DFT results

compound  symmetry  case  theory  remark  maximum zone-center phonon frequency (no LO-TO splitting) [cm-1]
Hg$_{2}$Ge$_{2}$P$_{3}$Sb  No. 5  lattice fixed to that of Hg$_{2}$Ge$_{2}$P$_{3}$As  PET-MAD-S 1.6 (machine-learned potential)  without LO-TO splitting  383